When C2 F2 O4 Xe1 [C2/m, No. 12] is calculated with r2SCAN+D3(BJ), the conduction-band effective mass is 2.09 mₑ.
When Cd1 Li2 Si1 Te4 [I-42m, No. 121] is calculated with HSE06 hybrid DFT, the conduction-band effective mass is 0.25 mₑ.